First-principles data

Cs2FeF6 in P-3m1, (11-20) surface, 9.1 Å film by HSE06 → maximum spin magnetic moment on a single atom 3.414 Bohr magnetons
ordered TaW0.75Mo0.25 in Pmmm, orthorhombic, neutral V_W defect (site 2 of 2), 32 atoms per supercell by HSE12 (remark: doubtful: the average over energy may be far from the value at the Fermi level itself, and can even change the other way) → density of states within about 0.4 eV of the Fermi energy 0.670 states/eV per atom
ordered Hf0.5Zr0.5TaSi, (100) film, about 8 Å thick, with molybdenum in place of the outermost tantalum by vdW-DF-cx → density of states within about 0.2 eV of the Fermi energy 1.082 states/eV per atom, maximum spin magnetic moment on a single atom 0.003 Bohr magnetons
ordered Hg0.75Zn0.25Te(11-20) in R3m, rhombohedral, 6.8 Å slab by PBEsol → electron affinity (EA) 4.04 eV
UNi2As2 in Cmme, orthorhombic, Al_Ni defect (5-fold site), 1 of 12 replaced by PBEsol → unit-cell edge length a 5.897 angstrom, unit-cell edge length b 5.884 angstrom, lattice parameter c 9.040 angstrom, average distance from the dopant site to its 5 nearest neighbors 2.466 angstrom, atomic volume change ΔΩ/Ω_0 1.703 %
SrAl2S4 in Cccm by r2SCAN → cell volume per atom 23.7 A^3/atom
YLuBi2O8 in C2, monoclinic by mBJ → computed band gap 2.16 eV
Ti2CuH2 in I4/mmm, (100) surface, 6.2 Å film by r²SCAN+rVV10 → work function φ 4.04 eV
MnFe2Ni3(010) in Amm2, orthorhombic, 3.4 Å slab by BEEF-vdW → work function φ 4.54 eV
ordered In0.875Ga0.125As0.625Sb0.375 in Pm, monoclinic, neutral As_Sb defect (site 2 of 3), 32-atom supercell, elemental reference states by PBEsol → energy of formation -0.28 eV
CaTlTeI in R3m, sheet, 3 layers by r²SCAN+rVV10 → cleavage energy 0.58 J/m²
Co2Pt3Ni4 in C2/m, (100) surface, 10.4 Å film by HSE06 → density of states within about 0.2 eV of the Fermi energy 0.273 states/eV per atom, degree of spin polarisation around E_F -28.37 %, maximum spin magnetic moment on a single atom 2.494 Bohr magnetons
TaCo2Ni in P4/mmm, tetragonal, neutral Ta_Ni defect, 32-atom supercell, elemental reference states by SevenNet-0 (machine-learned potential) → energy of formation 0.38 eV
ordered GeS1.5Se0.5 in Cm, monoclinic, I_Se defect, 1 of 6 replaced by HSE06+D3(BJ) (remark: doubtful: it includes the strain energy of another functional's geometry) → substitutional energy 0.85 eV
wolframite-type MgMoO4 in P2/c, Sc substituting for Mg, 1 in 4 by r2SCAN → substitutional energy -1.66 eV
NiAs-type scandium monotelluride(11-20), 6.1 Å slab by r2SCAN → work function φ 3.31 eV
Ca3InN3(0001) in P63/m, hexagonal, 12.5 Å slab by HISS+SOC → computed band gap 2.10 eV
FeGa in R-3m, Si substituting for Fe (site 1 of 3), 1 in 13 by r²SCAN+rVV10 → density of states within about 0.4 eV of the Fermi energy 0.485 states/eV per atom, degree of spin polarisation around E_F -52.40 %, total spin moment per cell 25.77 Bohr magnetons, maximum spin magnetic moment on a single atom 2.400 Bohr magnetons
TiPdTe4 in P-3m1, trigonal, Zr_Ti defect, 1 of 4 replaced by r²SCAN+rVV10 → density of states within about 0.4 eV of the Fermi energy 0.549 states/eV per atom
vanadium(001) in Pm-3n, cubic, 4.1 Å slab by HSE06 → computed band gap 0.00 eV [experiment: bulk V (Im-3m): band gap = 0 eV (a metal, no gap)]
ScInSe2 in R3m, rhombohedral, Br_Se defect (site 2 of 2), 1 of 14 replaced by HSE06 → computed largest eigenvalue gap in the neighborhood of the Fermi level 1.155 eV, computed ε(lowest unoccupied) − ε(highest occupied) 0.000 eV
Ta2Pt9Ag in P4/mmm, tetragonal, neutral V_Pt defect (site 1 of 4), 24-atom supercell, elemental reference states by MACE-MPA-0 (machine-learned potential) → energy of formation 1.30 eV
SnZrO3 in R-3, rhombohedral, sheet, 2 ML by LDA → valence band maximum below the vacuum level 5.22 eV
ScZn2Ga2 in I4/mmm, tetragonal by PBEsol → density of states within about 0.2 eV of the Fermi energy 0.231 states/eV per atom, Voigt–Reuss–Hill shear modulus 50.63 GPa, E_VRH 128.1 GPa, C11 144.7 GPa, C12 57.55 GPa, C13 59.29 GPa